{"compound": "Li₄Sr₃Ge₂N₆", "space_group": "C2/m", "system": "neutral V_N center (4-fold site), 45-atom host supercell", "method": "LDA", "remark": "doubtful: the result may have an error that comes from the set-up or the analysis", "highest spin moment of any atom [μB]": 0.113}
{"compound": "FePd₄Co₂Pt₂", "space_group": "C2/m", "method": "r²SCAN", "mean density of states in a window of roughly ±0.4 eV centred on E_F [states/eV per atom]": 0.731, "spin polarization near the Fermi level [%]": -55.07, "highest spin moment of any atom [μB]": 3.362}
{"compound": "In₃Al₂Sb₅", "space_group": "Cm", "method": "HSE06", "computed largest energy gap near the Fermi level [eV]": 0.990, "computed HOMO-LUMO energy gap ΔE_HL [eV]": 0.990}
{"compound": "fluorite-type PtAl2", "space_group": "Fm-3m", "system": "Cu substituting for Al, 1 in 16", "method": "r²SCAN", "unit-cell edge length a [angstrom]": 5.893, "avg. dopant–NN distance (4 neighbors) [angstrom]": 2.583, "volume change per atom [%]": -0.550}
{"compound": "CaMg₈Rh₄", "space_group": "C2/m", "system": "neutral Rhᵢ center, pure-element reservoirs, 26-atom supercell", "method": "r2SCAN+D3(BJ)", "remark": "doubtful: it includes the strain energy of another functional's geometry", "energy of formation [eV]": -0.13}
{"compound": "Ir₄SnP₁₁", "space_group": "P1", "system": "dopants far apart", "method": "LDA", "computed HOMO-LUMO energy gap ΔE_HL [eV]": 0.000}
{"compound": "(001)-oriented LaAu₄ surface", "space_group": "I4/mmm", "system": "4.8 Å thick layer", "method": "r²SCAN", "remark": "doubtful", "mean density of states in a window of roughly ±0.2 eV centred on E_F [states/eV per atom]": 0.381}
{"compound": "φ-AgIn₂", "space_group": "I4/mcm", "system": "Ni_In center, 1 of 16 replaced", "method": "PBEsol", "energy of substitution [eV]": 0.76}
{"compound": "(311)-oriented L12 Pt₃Sn surface", "system": "7.2 Å thick layer", "method": "PET-MAD-S 1.6 (machine-learned potential)", "surface energy per unit area [J m-2]": 1.60}
{"compound": "TiNbWN₃", "space_group": "P3m1", "system": "neutral Nb_W center, 24-atom host supercell", "method": "r²SCAN", "mean density of states in a window of roughly ±0.4 eV centred on E_F [states/eV per atom]": 0.302}
{"compound": "Ba3Cd4Au4", "space_group": "Immm", "method": "PBEsol", "mean density of states in a window of roughly ±0.4 eV centred on E_F [states/eV per atom]": 0.506}
{"compound": "TcF₂Cl₂", "space_group": "Cmmm", "method": "rev-vdW-DF2", "mean density of states in a window of roughly ±0.4 eV centred on E_F [states/eV per atom]": 0.961}